Computed values

r²SCAN on HSE06 geometries run on C in Fd-3m, cubic, V_C defect, charge -2, spin 1, about C3v symmetry, nucleus: C with 3 C at 1.49 to 1.50 Å, with the most spin, mean of 3 alike finished: integrated spin magnetization in the atom's Voronoi volume = 0.520 electrons
HSE06 run on 4H-SiC, nearest-neighbor Cl_C–V_Si pair, 4H polytype, charge +1, spin 1, on the hexagonal site of Si and the quasi-cubic site of C, about Cs symmetry, nucleus: Si with 4 C at 1.82 to 1.91 Å, 4.52 Å from the atom with the most spin finished: integrated spin magnetization in the atom's Voronoi volume = 0.015 electrons, PAW-sphere s spin population of the atom = -0.002 electrons, l = 1 component of the spin population in the atom's PAW sphere = -0.002 electrons, d-projected spin magnetization within the atom's PAW sphere = 0.009 electrons
r²SCAN on HSE06 geometries run on beta-Ga2O3, nearest-neighbor C_O–N_O pair, charge 0, spin 1/2, on the O site with 3 Ga at a mean 1.87 Å and the O site with 3 Ga at a mean 1.87 Å, about Cs symmetry, nucleus: N with 1 C at 1.43 Å and 3 Ga at 1.97 to 2.06 Å, part of the defect, 1.43 Å from the atom with the most spin (remark: this charge is never the stable one) finished: integrated spin magnetization in the atom's Voronoi volume = 0.137 electrons
r²SCAN on HSE06 geometries run on Si, nearest-neighbor Sn_Si–C_i pair, charge +1, spin 1/2, about Cs symmetry, nucleus: Si with 4 Si at 2.31 to 2.36 Å, 3.39 Å from the atom with the most spin, mean of 2 alike (remark: sensitive to the k-mesh) finished: integrated spin magnetization in the atom's Voronoi volume = 0.040 electrons
DD-PBE0 on HSE06 geometries run on alpha-quartz SiO2 in P3221, C on Si's site next to P on Si's site, charge 0, spin 1/2, about C1 symmetry, nucleus: P with 4 O at 1.45 to 1.58 Å, part of the defect, 4.01 Å from the atom with the most spin (remark: this charge is never the stable one) finished: integrated spin magnetization in the atom's Voronoi volume = 0.000 electrons
PBEsol on HSE06 geometries run on Si2N2O in Cmc21, Ti on Si's site, charge -2, spin 1, about C1 symmetry, nucleus: Si with 1 O at 1.64 Å and 3 N at 1.64 to 1.75 Å, 3.31 Å from the atom with the most spin (remark: this charge is never the stable one; the ground state is unsure) finished: integrated spin magnetization in the atom's Voronoi volume = 0.020 electrons
DD-PBE0 on HSE06 geometries run on beta-Si3N4, Ta_i defect, charge +3, spin 1, about S6 symmetry, nucleus: Si with 4 N at 1.69 to 1.78 Å, 2.86 Å from the atom with the most spin, mean of 6 alike finished: integrated spin magnetization in the atom's Voronoi volume = 0.017 electrons
HSE06 run on AlN, Cl_N defect, charge -1, spin 1/2, about Cs symmetry, nucleus: Al with 4 N at 1.87 to 1.90 Å, 5.22 Å from the atom with the most spin, mean of 2 alike finished: integrated spin magnetization in the atom's Voronoi volume = 0.003 electrons, PAW-sphere s spin population of the atom = 0.001 electrons, l = 1 component of the spin population in the atom's PAW sphere = 0.001 electrons
r²SCAN on HSE06 geometries run on InGaZnO4 in P2/m, monoclinic, Co_Ga defect, Ga and Zn ordered in rows, charge +1, spin 3/2, about Cs symmetry, nucleus: Co with 5 O at 1.84 to 1.96 Å, part of the defect and with the most spin (remark: the ground state is unsure) finished: integrated spin magnetization in the atom's Voronoi volume = 2.281 electrons
HSE06 run on HfZrO4 in Pc, monoclinic, Cu_Hf defect, polar orthorhombic phase, Hf and Zr in alternate (001) planes, charge +2, spin 3/2, about C1 symmetry, nucleus: Zr with 7 O at 2.02 to 2.27 Å, 4.8 Å from the atom with the most spin (remark: a lower, rearranged state exists) finished: integrated spin magnetization in the atom's Voronoi volume = -0.017 electrons, PAW-sphere s spin population of the atom = -0.003 electrons, l = 1 component of the spin population in the atom's PAW sphere = -0.001 electrons, d-projected spin magnetization within the atom's PAW sphere = -0.013 electrons
r²SCAN on HSE06 geometries run on baddeleyite-type HfO2, Fe_i defect, charge +2, spin 2, about Ci symmetry, nucleus: Hf with 7 O at 2.04 to 2.24 Å and 1 Fe at 2.54 Å, 2.54 Å from the atom with the most spin, mean of 2 alike finished: integrated spin magnetization in the atom's Voronoi volume = -0.028 electrons
HSE06 run on rutile SnO2 in P42/mnm, Mg on Sn's site, charge +1, spin 3/2, about Cs symmetry, nucleus: Sn with 6 O at 2.01 to 2.16 Å, 2.16 Å from the atom with the most spin, mean of 2 alike (remark: a lower, rearranged state exists; the ground state is unsure) finished: integrated spin magnetization in the atom's Voronoi volume = -0.006 electrons, PAW-sphere s spin population of the atom = -0.004 electrons, l = 1 component of the spin population in the atom's PAW sphere = -0.007 electrons, d-projected spin magnetization within the atom's PAW sphere = -0.002 electrons, f component of the site's PAW-sphere spin magnetisation = 0.001 electrons
PBEsol on HSE06 geometries run on Ge, nearest-neighbor B_Ge–V_Ge pair, at the measured lattice, charge 0, spin 1/2, about Cs symmetry, nucleus: Ge with 4 Ge at 2.45 to 2.46 Å, 4.09 Å from the atom with the most spin (remark: sensitive to the k-mesh) finished: integrated spin magnetization in the atom's Voronoi volume = 0.033 electrons
DD-PBE0 on HSE06 geometries run on zinc-blende InP in F-43m, vacancy of In, charge -2, spin 1/2, about C3v symmetry, nucleus: In with 4 P at 2.56 Å, 6.36 Å from the atom with the most spin, mean of 3 alike finished: integrated spin magnetization in the atom's Voronoi volume = 0.005 electrons